DFT results

Within HSE06, an O vacancy with 2 H atoms added near the interface between amorphous SiO2 and β-Ga2O3(-201) (depth 1.0 Å in β-Ga2O3 (from interface 1)) (remark: one site in one model; the passivant doesn't stay bonded at the defect; a nearby site is lower; a lower state of another sort isn't counted; includes a wider rearrangement of the stack; its depth differs with its charge; not checked against measurements) is found to have a binding energy (positive if bound) relative to 2 separate atoms of interstitial H 5.2 Å into the β-Ga2O3 (Fermi level at the VBM of β-Ga2O3) of 0.09 eV.